DFT results

We ran DFT (r2SCAN) on CoRuAlGe [F-43m, no. 216] and found that its mean Bader basin volume V_Bader of Co is 13.0 Å³, its mean Bader basin volume V_Bader of Ru is 19.2 Å³, its mean Bader basin volume V_Bader of Al is 4.9 Å³ and its mean Bader basin volume V_Bader of Ge is 12.8 Å³.